DFT results

formula; system; theory; remark; WF after adsorption [eV]
clean TiN(100); reacted SiI4 (split into I3Si (on Ti) and I (on Ti)), θ = 0.86 nm⁻²; r²SCAN on r²SCAN+rVV10 geometries; other products may be lower; 4.48